Calculated properties

- Co6Pd [I4/mmm], (100) surface, 6.3 Å thick film: PBEsol workfunction 4.53 eV
- SrPt4Ga2 [P42/mnm], (001) surface, 4.0 Å thick film: HSE06 density of electronic states g(E) within roughly 0.2 eV on either side of the Fermi level 0.418 states/eV per atom
- ScRuPtSn [I-4m2], (100) surface, 8.6 Å thick film: r²SCAN avg. NN distance rNN 2.690 Å, slab thickness between the outermost nuclei 7.056 Å, shortest interatomic distance 2.576 Å
- ZrNb5N6 [P-6m2], neutral nitrogen monovacancy (site 3 of 3), simulation box of 48 atoms: r2SCAN+SOC density of electronic states g(E) within roughly 0.4 eV on either side of the Fermi level 0.300 states/eV per atom
- KEuSiS4 [P21/m], neutral sulfur monovacancy (site 1 of 3), simulation box of 28 atoms: HSE12 net μ_spin per cell 26 Bohr magnetons, largest on-site spin moment 6.816 Bohr magnetons
- Zr4Cu3 [I4/mmm]: EAM (force field) c44 49.95 GPa, νH 0.283, longitudinal sound speed in the polycrystalline material 4.529 km/s, isotropic aggregate VS 2.491 km/s, Debye temperature from elastic constants 313.7 K
- α-magnesium sesquicarbide, zinc substitutional on carbon (2-fold site), 1 out of 24: vdW-DF2 (remark: doubtful: the moment doesn't fit the electron count, so bands are partly filled on this k-mesh) net μ_spin per cell 1.784 Bohr magnetons, largest on-site spin moment 0.300 Bohr magnetons
- Be2Ge2PAs3 [C2], tin substitutional on germanium, 1 out of 8: r2SCAN+rVV10 ΔE_sub 0.18 eV
- perovskite YGaO3 [Pnma], (100) surface, 11.1 Å film: HISS conduction band minimum below the vacuum level 2.67 eV
- AuBi2Te [R-3m]: PBEsol (remark: doubtful: it relaxed to a cell whose proportions differ from the given one's by over 8%) formation energy -0.08 eV per atom
- baddeleyite (zirconium dioxide), (110) surface, 10.9 Å thick film: r2SCAN+D3(BJ)-ATM surface energy per unit area 1.63 J/m^2 [lab value: ZrO2 (monoclinic, P21/c): mean surface energy = 3.4 J/m² (surface enthalpy, anhydrous surface, averaged over facets, calorimetry on nanoparticles)]
- Mn2CoPd2Ni3 [Pmm2], neutral nickel monovacancy (next to 4 Mn, 2 Ni and 6 Pd), simulation box of 32 atoms: r²SCAN density of electronic states g(E) within roughly 0.4 eV on either side of the Fermi level 0.610 states/eV per atom, spin polarization P close to the Fermi level -47.85 %, net μ_spin per cell 48.92 Bohr magnetons, largest on-site spin moment 4.032 Bohr magnetons
- Co5Ni2 [C2/m]: vdW-DF2 (remark: doubtful: it includes the strain energy of another functional's geometry) formation energy 0.05 eV per atom
- YAg6Al4 [P-6m2], neutral aluminum monovacancy (10-fold site), 33 atoms per supercell, pure elements as reference: HSE06 (remark: doubtful: it includes the strain energy of another functional's geometry) formation enthalpy 1.19 eV
- MnAuZn2 [I-4m2]: r²SCAN density of electronic states g(E) within roughly 0.2 eV on either side of the Fermi level 0.349 states/eV per atom, average Fermi velocity 7.929 10⁵ m/s, spin polarization P close to the Fermi level -25.19 %, largest on-site spin moment 4.071 Bohr magnetons
- YNiCuZn [R3m]: HSE06 density of electronic states g(E) within roughly 0.2 eV on either side of the Fermi level 0.450 states/eV per atom, average Fermi velocity 6.542 10⁵ m/s
- Hf2ZrNbN4 [P-6m2]: HSE06 (remark: doubtful: it includes the strain energy of another functional's geometry) formation energy -1.60 eV per atom
- Ta2Nb3Ru5 [P2/m], neutral antisite tantalum on the ruthenium sublattice (next to 4 Nb, 6 Ru and 4 Ta), 30 atoms per supercell, pure elements as reference: PBEsol formation enthalpy 1.33 eV
- Ta3MoAs4P4 [Cm], niobium substitutional on tantalum (next to 5 As, 3 P and 3 Ta), 1 out of 9: r²SCAN density of electronic states g(E) within roughly 0.4 eV on either side of the Fermi level 0.276 states/eV per atom
- SnGe12Si3 [P3m1], aluminum substitutional on silicon (site 2 of 3), 1 out of 9: SevenNet-l3i5 (machine-learned potential) ΔE_sub 0.05 eV
- antifluorite magnesium silicide, neutral antisite magnesium on the silicon sublattice, Si-rich environment, 48 atoms per supercell: PBEsol formation enthalpy 3.03 eV
- FeCo2Ni4 [R3m], lithium substitutional on nickel (next to 3 Co and 9 Ni), 25% Li-doped: r²SCAN unit-cell edge length a 2.478 Å, length of lattice vector c 43.67 Å, mean distance between the dopant and its 12 nearest neighbours 2.546 Å, ΔV_atom/V_atom 2.864 %
- Ag2HgGeS2Te2 [Fmm2]: LDA density of electronic states g(E) within roughly 0.2 eV on either side of the Fermi level 0.106 states/eV per atom
- Sc2Zn [I4/mmm], (100) surface, 6.5 Å thick film: HISS (remark: doubtful: it includes the strain energy of another functional's geometry) surface energy per unit area 1.44 J/m^2
- Bi2Sb2S3Te3 [Pm], sheet, 2 layers: PET-OMat-S+D3(BJ) (machine-learned potential) cleavage energy 0.34 J/m^2
- La3Bi2Te [Immm], neutral antisite bismuth on the tellurium sublattice, 30 atoms per supercell, pure elements as reference: HSE06 (remark: doubtful: it includes the strain energy of another functional's geometry) formation enthalpy 1.03 eV
- CdI2-type nickel dioxide, platinum substitutional on nickel, 1 out of 9: r2SCAN+D3(BJ) (remark: doubtful) length of lattice vector c 4.382 Å
- CdHg4Te5 [I-4m2], (100) surface, 9.2 Å thick film: PET-OMAD-S+D3(BJ) (machine-learned potential) surface energy per unit area 0.39 J/m^2
- barium tungstate (BaWO4) [C2/c], antimony substitutional on tungsten, 1 out of 4: vdW-DF (remark: doubtful: it includes the strain energy of another functional's geometry) ΔE_sub 7.90 eV
- Ta2W3Mo2 [C2/m], neutral Mo-on-W antisite (8-fold site), 28-atom cell, from the pure elements: HSE06 (remark: doubtful: it includes the strain energy of another functional's geometry) formation enthalpy -0.07 eV
- Rh2CoAl3 [P4/mmm], neutral antisite rhodium on the cobalt sublattice, simulation box of 24 atoms: r²SCAN mean radial displacement of the defect's first coordination shell (positive outward) 0.041 Å, largest displacement magnitude among host-lattice atoms 0.041 Å
- Mn4Co8GaSi3 [R-3m], neutral cobalt monovacancy (site 4 of 4), simulation box of 48 atoms: PBEsol mean radial displacement of the defect's first coordination shell (positive outward) -0.117 Å, largest displacement magnitude among host-lattice atoms 0.201 Å